DFT results

| crystal | case | theory | remark | smallest bond length d(Al–O) [Å] | d_max(Al–O) [Å] | Al–F(ads) bond length [Å] |
|---|---|---|---|---|---|---|
| amorphous Al2O3 with 7.2 OH per nm² | surface Al atom (bonded to 5 O, and to F of the adsorbate; 1.9 Å below the adsorbate-free surface's top heavy atom) beside intact adsorbed HfF4, coverage 0.90 per nm² | r2SCAN+rVV10 | one small patch, and a learned potential made the glass; the surface is metastable, as it has a lower form; a bond of the surface opens | 1.85 | 2.14 | 1.81 |